bare Cu(111), reaction Ru(dmbd)(CO)3 → Ru(CO)3* + dmbd* (Ru(dmbd)(CO)3 = tricarbonyl(2,3-dimethylbutadiene)ruthenium) at a full inhibitor layer of 3-hexyne (bound by hexyne → C6H9* + ½ H2; 2.7 per nm²), less one molecule per cell,, 1.48 nm² cell / optB88-vdW//r2SCAN+rVV10 (remark: not checked against measurements; the inhibitors move aside, over an unknown barrier) / energy change of reaction from isolated reactants to adsorbed products: -1.01 eV
surface reaction SiH3OH_ads → SiH3_ads + OH_ads over Mo(111) / r2SCAN+rVV10//rev-vdW-DF2 (remark: not checked against measurements) / reaction energy with each species adsorbed separately: -1.64 eV
the reaction CH3C(C)CH2* → CH2C(C)CH2* + H* on Mo/N-terminated β-Mo2N(001) / r2SCAN+rVV10//rev-vdW-DF2 (remark: not checked against measurements) / reaction energy with each species adsorbed separately: -0.53 eV
reaction Ir(EtCp)(chd)* + O* → Ir(cyclo[CH2CHCHCHCHCH])(EtCp)* + OH* on Ir(211), chd: 1,3-cyclohexadiene / r2SCAN+rVV10//rev-vdW-DF2 (remark: this method puts whole depositions too far uphill) / reaction energy with each species adsorbed separately: -1.18 eV